Crystal & System & Functional & Remark & Arrhenius-form activation energy for release of the gaseous product from the surface at 250 °C [eV] & Decadic logarithm of the rate constant for release of the gaseous product from the surface in s⁻¹ at 250 °C \\
\hline
methyl-terminated amorphous SiO$_2$ with residual OH (2.8 Si-CH$_3$ and 1.4 OH per nm²), a model of SiOCH & reaction O-H* + PCl3 → O-PCl2* + HCl, surface cell area 1.45 nm², p = 10 Pa & transition-state theory on HSE06-D3(BJ)//r2SCAN+rVV10 & not checked against measurements; one patch of a glass that a learned potential made; the slab may have a lower form & 0.22 & 11.9 \\